Simulation summary

hexagonal ordered Rb₀.₅Na₀.₅Se in #194; HSE06; computed VBM–CBM gap 1.50 eV
hexagonal LiH in #194; HSE06; computed VBM–CBM gap 5.34 eV
CsGe2I5 in Cmm2; HSE06; computed VBM–CBM gap 1.37 eV
hexagonal NaBeSb in #194; HSE06; computed VBM–CBM gap 1.48 eV
cubic Cu₃TaPdTe₄ in #215; HSE06; computed VBM–CBM gap 1.56 eV
trigonal Cs₄HgTe₂ in #156; HSE06; computed VBM–CBM gap 2.47 eV
NaSrSbI2 in P4/nmm; r²SCAN+rVV10; computed VBM–CBM gap 0.00 eV
monoclinic NaHSe in #11; HSE06; computed VBM–CBM gap 3.64 eV